DFT results

DFT-r2SCAN predicts that 4H-SiC (P63mc) with Tl on 1.56% of the C sites (7.6×10²⁰ cm⁻³) (periodic array of neutral dopants, site beside 4 Si (hexagonal), at the undoped r2SCAN lattice, site symmetry 3m, no spin-orbit coupling) (remark: not checked against measurements; another form is close in energy, and other methods may prefer it) has a shift on doping of the lowest level into which the conduction band edge splits (minority spin) of -0.127 eV, a spectral weight of the lowest level into which the conduction band edge splits (minority spin) of 21 %, a shift on doping of the second-lowest level into which the conduction band edge splits (minority spin) of 0.066 eV and a spectral weight of the second-lowest level into which the conduction band edge splits (minority spin) of 71 %. HSE06 on r²SCAN geometries predicts that AlAs (F-43m) with Te on 6.25% of the As sites (1.4×10²¹ cm⁻³) (periodic array of neutral dopants, at the undoped r2SCAN lattice, no spin-orbit coupling) (remark: not checked against measurements) has a shift on doping of the lowest level into which the conduction band edge splits of -0.367 eV, a spectral weight of the lowest level into which the conduction band edge splits of 33 %, a shift on doping of the second-lowest level into which the conduction band edge splits of -0.015 eV and a spectral weight of the second-lowest level into which the conduction band edge splits of 67 %.